First-principles data

HSE06 gives triclinic H10 Mn3 N4 O2 S8 Sb4(001) (space group No. 2) (outermost layer Sb, subsurface S, S, Sb and S, from the bulk band edges) an electron affinity of 3.9 eV.
HSE06 predicts that tetragonal O6 Pb2 Ti1 Zr1(110) (space group No. 99) (outermost layer Pb2O2, subsurface ZrTiO4, from the bulk band edges) has an electron affinity of 2.0 eV.
HSE06 gives the (110) surface of Cs2AgBiBr6 (space group Fm-3m) (ending in half a plane of Br over Cs2AgBiBr2, from the bulk band edges) an electron affinity of 4.1 eV.
HSE06 gives the (11-20) surface of GdInO3 (space group P63cm) (ending in O over 2 O, 3 In, 2 O, O and Gd6O6, from the bulk band edges) an electron affinity of 3.1 eV.
HSE06 predicts that trigonal Ba3 P2 S8(0001) (space group No. 164) (outermost layer Ba, subsurface 3 S, from the bulk band edges) has an electron affinity of 1.7 eV.
HSE06 predicts that tetragonal Ag3 Al2 In1 Se6(103) (space group No. 82) (outermost layer 2 Se, subsurface Se and 3 Al, from the bulk band edges) has an electron affinity of 4.5 eV.
HSE06 predicts that rhombohedral Ba2 Cl1 N1(10-11) (space group No. 166) (outermost layer half a plane of Cl, subsurface Ba, from the bulk band edges) has an electron affinity of 1.0 eV.
r²SCAN+rVV10 predicts that the (0001) surface of InTe (space group P63/mmc) (ending in Te over In, from the bulk band edges) has an electron affinity of 4.2 eV.
r²SCAN+U gives rhombohedral Mn1 O8 Se2 Sr1(10-14) (space group No. 148) (outermost layer O, subsurface O and O, from the bulk band edges) an electron affinity of 4.4 eV.
r²SCAN predicts that triclinic Cl9 In1 Li1 Nb3(01-1) (space group No. 2) (outermost layer Cl, subsurface Cl, Cl and Li, from the bulk band edges) has an electron affinity of 4.1 eV.
r²SCAN predicts that monoclinic Ag3 P7 Sn1(010) (space group No. 11) (outermost layer Ag, subsurface 2 P, from the bulk band edges) has an electron affinity of 4.3 eV.
r²SCAN predicts that the (10-11) surface of Gd3ScO6 (space group R-3) (ending in half a plane of Gd over O, from the bulk band edges) has an electron affinity of 0.6 eV.
r²SCAN+U+rVV10 gives triclinic F3 In1 Mn1(001) (space group No. 2) (outermost layer In, subsurface F, from the bulk band edges) an electron affinity of 3.0 eV.
HSE06 gives monoclinic Ag2 Se4 Sn3(110) (space group No. 12) (outermost layer half a plane of Sn, subsurface Se, from the bulk band edges) an electron affinity of 4.5 eV.
HSE06 predicts that the (10-12) surface of Ba3OS2 (space group P-3m1) (ending in Ba over S, from the bulk band edges) has an electron affinity of 1.6 eV.
r²SCAN gives the (101) surface of BaSrHf2O6 (space group I-42m) (ending in half a plane of BaO over O, from the bulk band edges) an electron affinity of 1.7 eV.
HSE06 gives the (210) surface of Ga4Sb3As (space group P-43m) (ending in half a plane of SbAs over Ga, from the bulk band edges) an electron affinity of 4.4 eV.
HSE06 predicts that rhombohedral B12 Cl1 Cs3 H12(01-12) (space group No. 166) (outermost layer half a plane of Cs2H4, subsurface H, from the bulk band edges) has an electron affinity of 0.0 eV.
r²SCAN+rVV10 predicts that orthorhombic ordered GeTe0.25Se0.75(010) (space group No. 31) (outermost layer 2 Ge, subsurface 2 Se, from the bulk band edges) has an electron affinity of 3.8 eV.
HSE06 predicts that cubic Ca1 Mo2 O4(311) (space group No. 227) (outermost layer 2 O (out of 3 O), subsurface O, from the bulk band edges) has an electron affinity of 1.1 eV.
HSE06 predicts that the (201) surface of As2Se3 (space group Pnma) (ending in Se over As3Se3, from the bulk band edges) has an electron affinity of 4.3 eV.
HSE06 gives hexagonal Br3 Rb1 V1(10-10) (space group No. 185) (outermost layer half a plane of Br, subsurface RbVBr, from the bulk band edges) an electron affinity of 2.1 eV.
r²SCAN+rVV10 gives the (101) surface of RbPrTe4 (space group P4/nbm) (ending in Te over Te, from the bulk band edges) (remark: 4f levels left out) an electron affinity of 3.7 eV.
r²SCAN predicts that monoclinic Al4 Ba1 O7(110) (space group No. 15) (outermost layer AlO, subsurface O, from the bulk band edges) has an electron affinity of 1.2 eV.